r2SCAN predicts that the (10-11) surface of RuIr3 (P63/mmc) (9.6 Å film) has a work function φ of 4.88 eV.

HSE03 predicts that the (1 0 0) facet of YPt2Cu (#139) (8.2 Å film) has a work function φ of 3.58 eV.